Computed values

With r2SCAN, we obtain for BaCaPd₂In₄ in Amm2, No. 38 a modulus of rigidity of 25.6 GPa, a Young's modulus E of 66.1 GPa, a lateral contraction ratio ν of 0.29, a density ρ of 7.13 g/cm3, an incompressibility K of 49.9 GPa and an elastic anisotropy (universal index) of 0.83.

Calculations on chalcopyrite CuS$_2$Tl with r2SCAN yield a modulus of rigidity of 23.3 GPa, a Young's modulus E of 62.4 GPa, a lateral contraction ratio ν of 0.34, a density ρ of 6.19 g/cm3, an incompressibility K of 64.3 GPa and an elastic anisotropy (universal index) of 1.2. Measurements on it find a density of 6.32 g/cm³ (chalcopyrite).

With r²SCAN+rVV10, we obtain for rhombohedral ordered Zr$_{0.75}$Ti$_{0.25}$Se$_2$ in R$\bar{3}$m a modulus of rigidity of 16.8 GPa, a Young's modulus E of 43.2 GPa, a lateral contraction ratio ν of 0.28, a density ρ of 5.17 g/cm3, an incompressibility K of 27.4 GPa and an elastic anisotropy (universal index) of 11.

Calculations on tetragonal FeRh$_2$Ru in P4/mmm with r2SCAN yield a modulus of rigidity of 145 GPa, a Young's modulus E of 366 GPa, a lateral contraction ratio ν of 0.26, a density ρ of 11.3 g/cm3, an incompressibility K of 256 GPa and an elastic anisotropy (universal index) of 0.30.

With r2SCAN, we obtain for monoclinic Cu$_2$La$_3$Ni$_4$ in C2/m a modulus of rigidity of 22.6 GPa, a Young's modulus E of 62.3 GPa, a lateral contraction ratio ν of 0.38, a density ρ of 7.71 g/cm3, an incompressibility K of 86.0 GPa and an elastic anisotropy (universal index) of 1.2.

Calculations on LuBiO3 in C2/c with r2SCAN yield a modulus of rigidity of 47.2 GPa, a Young's modulus E of 118 GPa, a lateral contraction ratio ν of 0.25, a density ρ of 9.26 g/cm3, an incompressibility K of 73.7 GPa and an elastic anisotropy (universal index) of 0.49.

With r²SCAN+rVV10, we obtain for orthorhombic Br$_{11}$CsNb$_4$ in Pmma a modulus of rigidity of 16.6 GPa, a Young's modulus E of 41.9 GPa, a lateral contraction ratio ν of 0.26, a density ρ of 5.30 g/cm3, an incompressibility K of 25.7 GPa and an elastic anisotropy (universal index) of 2.3.

Calculations on triclinic C$_{26}$H$_6$F$_{10}$N$_2$ in P$\bar{1}$ with r²SCAN+rVV10 yield a modulus of rigidity of 6.2 GPa, a Young's modulus E of 16.5 GPa, a lateral contraction ratio ν of 0.33, a density ρ of 1.80 g/cm3, an incompressibility K of 12.9 GPa and an elastic anisotropy (universal index) of 12.

With r2SCAN, we obtain for SrRh6B4 in P6/mmm a modulus of rigidity of 93.3 GPa, a Young's modulus E of 241 GPa, a lateral contraction ratio ν of 0.29, a density ρ of 8.04 g/cm3, an incompressibility K of 192 GPa and an elastic anisotropy (universal index) of 0.20.

With r2SCAN, we obtain for tetragonal IrO$_6$Sc$_2$ in P4$_2$/mnm a modulus of rigidity of 77.3 GPa, a Young's modulus E of 205 GPa, a lateral contraction ratio ν of 0.32, a density ρ of 5.98 g/cm3, an incompressibility K of 193 GPa and an elastic anisotropy (universal index) of 2.7.

Calculations on hexagonal C$_3$Hf$_4$In in P6$_3$/mmc with r2SCAN yield a modulus of rigidity of 132 GPa, a Young's modulus E of 315 GPa, a lateral contraction ratio ν of 0.20, a density ρ of 11.9 g/cm3, an incompressibility K of 173 GPa and an elastic anisotropy (universal index) of 0.07.

Calculations on orthorhombic O$_8$Ru$_3$Ti in Immm with r2SCAN yield a modulus of rigidity of 102 GPa, a Young's modulus E of 269 GPa, a lateral contraction ratio ν of 0.32, a density ρ of 6.28 g/cm3, an incompressibility K of 254 GPa and an elastic anisotropy (universal index) of 2.3.

Calculations on V6MnRh in Amm2 with r2SCAN yield a modulus of rigidity of 79.1 GPa, a Young's modulus E of 203 GPa, a lateral contraction ratio ν of 0.28, a density ρ of 7.45 g/cm3, an incompressibility K of 156 GPa and an elastic anisotropy (universal index) of 0.77.

Calculations on Zr2VMn3 in R-3m with r2SCAN yield a modulus of rigidity of 66.6 GPa, a Young's modulus E of 159 GPa, a lateral contraction ratio ν of 0.20, a density ρ of 6.61 g/cm3, an incompressibility K of 86.6 GPa and an elastic anisotropy (universal index) of 0.24.

Calculations on cubic CLa$_6$Sn$_2$ in Fm$\bar{3}$m with r2SCAN yield a modulus of rigidity of 21.4 GPa, a Young's modulus E of 55.0 GPa, a lateral contraction ratio ν of 0.28, a density ρ of 6.65 g/cm3, an incompressibility K of 42.6 GPa and an elastic anisotropy (universal index) of 0.74.

With r2SCAN, we obtain for tetragonal MgPt$_5$Sn in P4/mmm a modulus of rigidity of 71.5 GPa, a Young's modulus E of 190 GPa, a lateral contraction ratio ν of 0.33, a density ρ of 15.6 g/cm3, an incompressibility K of 184 GPa and an elastic anisotropy (universal index) of 0.47.

Calculations on orthorhombic RhZn$_2$Zr in Pmmn with r2SCAN yield a modulus of rigidity of 52.8 GPa, a Young's modulus E of 141 GPa, a lateral contraction ratio ν of 0.33, a density ρ of 8.63 g/cm3, an incompressibility K of 140 GPa and an elastic anisotropy (universal index) of 0.46.

Calculations on Bi2Ge3O9 in P63/m with r2SCAN yield a modulus of rigidity of 35.0 GPa, a Young's modulus E of 85.0 GPa, a lateral contraction ratio ν of 0.22, a density ρ of 6.16 g/cm3, an incompressibility K of 49.7 GPa and an elastic anisotropy (universal index) of 0.32.

Calculations on monoclinic Co$_3$Sc$_2$Si$_5$ in C2/c with r2SCAN yield a modulus of rigidity of 90.2 GPa, a Young's modulus E of 228 GPa, a lateral contraction ratio ν of 0.26, a density ρ of 4.99 g/cm3, an incompressibility K of 160 GPa and an elastic anisotropy (universal index) of 0.18.

With r2SCAN, we obtain for hexagonal CGaMoTi in P6$_3$mc a modulus of rigidity of 122 GPa, a Young's modulus E of 300 GPa, a lateral contraction ratio ν of 0.23, a density ρ of 7.06 g/cm3, an incompressibility K of 183 GPa and an elastic anisotropy (universal index) of 0.12.

Calculations on tetragonal GeRu$_2$SiY in I4mm with r2SCAN yield a modulus of rigidity of 77.6 GPa, a Young's modulus E of 199 GPa, a lateral contraction ratio ν of 0.28, a density ρ of 7.62 g/cm3, an incompressibility K of 152 GPa and an elastic anisotropy (universal index) of 0.18.

Calculations on SrCoAl6 in P4/mmm with r2SCAN yield a modulus of rigidity of 50.5 GPa, a Young's modulus E of 125 GPa, a lateral contraction ratio ν of 0.24, a density ρ of 3.39 g/cm3, an incompressibility K of 78.6 GPa and an elastic anisotropy (universal index) of 0.03.

Calculations on cubic AgCuMgZn in F$\bar{4}$3m with r2SCAN yield a modulus of rigidity of 29.3 GPa, a Young's modulus E of 79.6 GPa, a lateral contraction ratio ν of 0.36, a density ρ of 7.17 g/cm3, an incompressibility K of 94.1 GPa and an elastic anisotropy (universal index) of 5.2.

With r2SCAN, we obtain for tetragonal InLaMg$_2$Pt in I4mm a modulus of rigidity of 23.8 GPa, a Young's modulus E of 63.6 GPa, a lateral contraction ratio ν of 0.33, a density ρ of 6.90 g/cm3, an incompressibility K of 64.0 GPa and an elastic anisotropy (universal index) of 1.1.

Calculations on tetragonal GaNScY$_2$ in P4/mmm with r2SCAN yield a modulus of rigidity of 75.3 GPa, a Young's modulus E of 181 GPa, a lateral contraction ratio ν of 0.20, a density ρ of 5.15 g/cm3, an incompressibility K of 101 GPa and an elastic anisotropy (universal index) of 0.09.

With r2SCAN, we obtain for tetragonal Ru$_5$Si$_2$SnY$_2$ in P4/mbm a modulus of rigidity of 92.4 GPa, a Young's modulus E of 236 GPa, a lateral contraction ratio ν of 0.28, a density ρ of 8.69 g/cm3, an incompressibility K of 179 GPa and an elastic anisotropy (universal index) of 0.09.

Calculations on monoclinic CsO$_{25}$P$_6$Si$_2$Ti$_3$ in C2/c with r²SCAN+U yield a modulus of rigidity of 34.6 GPa, a Young's modulus E of 85.4 GPa, a lateral contraction ratio ν of 0.23, a density ρ of 2.95 g/cm3, an incompressibility K of 51.7 GPa and an elastic anisotropy (universal index) of 0.99.

With r2SCAN, we obtain for monoclinic NNi$_2$Sn$_2$Sr$_2$ in C2/m a modulus of rigidity of 23.6 GPa, a Young's modulus E of 61.0 GPa, a lateral contraction ratio ν of 0.29, a density ρ of 5.97 g/cm3, an incompressibility K of 41.0 GPa and an elastic anisotropy (universal index) of 2.5.

With r2SCAN, we obtain for SnIrO4 in Cmmm a modulus of rigidity of 90.7 GPa, a Young's modulus E of 241 GPa, a lateral contraction ratio ν of 0.33, a density ρ of 9.04 g/cm3, an incompressibility K of 230 GPa and an elastic anisotropy (universal index) of 2.9.

Calculations on tetragonal GeMg$_2$Ru$_2$ in P4/mbm with r2SCAN yield a modulus of rigidity of 50.0 GPa, a Young's modulus E of 132 GPa, a lateral contraction ratio ν of 0.32, a density ρ of 6.46 g/cm3, an incompressibility K of 115 GPa and an elastic anisotropy (universal index) of 0.53.

Calculations on tetragonal AuGaNi$_2$ in P4/mmm with r2SCAN yield a modulus of rigidity of 73.6 GPa, a Young's modulus E of 195 GPa, a lateral contraction ratio ν of 0.32, a density ρ of 12.3 g/cm3, an incompressibility K of 185 GPa and an elastic anisotropy (universal index) of 0.73.

With r2SCAN, we obtain for monoclinic Ba$_3$In$_4$Sn$_2$ in C2/m a modulus of rigidity of 23.0 GPa, a Young's modulus E of 56.0 GPa, a lateral contraction ratio ν of 0.22, a density ρ of 5.77 g/cm3, an incompressibility K of 30.4 GPa and an elastic anisotropy (universal index) of 0.83.